DFT-HSE06 gives vanadium niobium tungsten oxide (VNbW₂O₁₀) (P4mm) a calculated gap between filled and empty levels of 0.841 eV and a largest spin moment on one atom of 0.984 μB. DD-r2SCANH predicts that a substitutional niobium impurity at the aluminum site (site 2 of 2) in calcium aluminum oxide (CaAl₂O₄) (P2₁/m) (substitution level 1/8) has a calculated gap between filled and empty levels of 3.979 eV and a net spin moment of the cell of 2 μB. DFT-HSE06 predicts that cubic antiperovskite Sr₃SnO has a calculated gap between filled and empty levels of 0.196 eV. r2SCAN+D3(BJ) gives Si substituting for Sn (site 5 of 5) in Sn5Ge11 (Pm) (1 in 10) a calculated gap between filled and empty levels of 0.000 eV. DFT (LDA) predicts that a substitutional arsenic impurity at the selenium site (next to 3 Cd and 1 Zn) in cadmium zinc selenide (Cd₂ZnSe₃) (P31m) (substitution level 1/18) has a calculated gap between filled and empty levels of 0.000 eV. DFT-HSE06 gives a substitutional aluminum impurity at the tin site in francium tin bromide (FrSnBr₃) (Pm3̄m) (dopant: Al, 25%) a calculated gap between filled and empty levels of 0.000 eV. r2SCANh predicts that a neutral vacant aluminum site in scandium indium aluminum nitride (ScIn₂AlN₄) (P3m1) (calculated in a cell of 32 atoms) has a calculated gap between filled and empty levels of 0.799 eV, a net spin moment of the cell of 2.99 μB and a largest spin moment on one atom of 0.554 μB. r2SCAN50 predicts that a neutral carbon-on-nitrogen antisite defect in AgNCO (R3̄) (calculated in a cell of 24 atoms) has a calculated gap between filled and empty levels of 4.625 eV, a net spin moment of the cell of 1 μB and a largest spin moment on one atom of 0.222 μB. DFT-HSE06 gives a substitutional selenium impurity at the sulfur site (next to 3 Mo) in WMo₃S₄Te₄ (P6̄m2) (substitution level 1/16) a calculated gap between filled and empty levels of 0.000 eV. HSE06+D3(BJ) predicts that Bi₈Se₅Cl (R3̄m) (dopants on mutually distant sites) has a calculated gap between filled and empty levels of 0.000 eV. DFT-HSE06 predicts that a substitutional antimony impurity at the bismuth site in a sheet of Mg-Zn-Bi compound MgZnBi (substitution level 1/8) has a calculated gap between filled and empty levels of 0.000 eV. DFT (LDA) predicts that a substitutional fluorine impurity at the oxygen site (3-fold site) in grattarolaite (Fe₃PO₇) (dopant: F, 14.3%) (remark: not the ground state) has a calculated gap between filled and empty levels of 0.168 eV. DFT-HSE06 gives a substitutional phosphorus impurity at the sulfur site (next to 2 Ca and 4 Sn) in calcium tin sulfide (CaSn₃S₄) (Cmmm) (substitution level 1/16) a calculated gap between filled and empty levels of 0.000 eV. AM05 predicts that Au substituting for Zn in ilmenite-type ZnGeO3 (R-3) (1 in 8) has a calculated gap between filled and empty levels of 0.000 eV. DFT (LDA) gives a substitutional chlorine impurity at the oxygen site in strontium ruthenium oxide (SrRu₂O₆) (P3̄1m) (substitution level 1/18) (remark: doubtful) a calculated gap between filled and empty levels of 0.000 eV. TM gives a neutral silver-on-tellurium antisite defect in Rb₂Ag₂SeTe (P6̄m2) (calculated in a cell of 24 atoms) a calculated gap between filled and empty levels of 0.000 eV. AM05 predicts that calcium gallium arsenide (CaGa₂As₂) (P6₃/mmc) has a calculated gap between filled and empty levels of 0.000 eV. DFT-r2SCAN gives a neutral gallium-on-phosphorus antisite defect (next to 4 Ga) in indium gallium aluminum phosphide (InGa₂Al₃P₆) (P3m1) (calculated in a cell of 48 atoms) a calculated gap between filled and empty levels of 0.000 eV. DFT (LDA) predicts that a neutral vacant germanium site (site 7 of 10) in Ge₅Si₂ (Cm) (calculated in a cell of 42 atoms) has a calculated gap between filled and empty levels of 0.000 eV. DFT-HSE06 predicts that a neutral In vacancy in Ca3InN3 (P63/m) (28-atom cell) has a calculated gap between filled and empty levels of 0.833 eV, a net spin moment of the cell of 3 μB and a largest spin moment on one atom of 0.813 μB. DFT-HSE06 gives Sn₂SiGe₃ (P1) a calculated gap between filled and empty levels of 0.041 eV. PBE0 predicts that a neutral Mn vacancy in Mg3MnN3 (Cmcm) (28-atom cell) has a calculated gap between filled and empty levels of 2.293 eV, a net spin moment of the cell of 1 μB and a largest spin moment on one atom of 0.961 μB. r2SCAN+D3(BJ)-ATM+SOC predicts that a neutral antimony-on-gallium antisite defect (site 2 of 2) in ordered Ga₀.₅Al₀.₅Sb (P4̄m2) (calculated in a cell of 48 atoms) has a calculated gap between filled and empty levels of 0.000 eV. PBEsol+SOC predicts that NiC₂N₂S₂ (C2/m) has a calculated gap between filled and empty levels of 0.297 eV.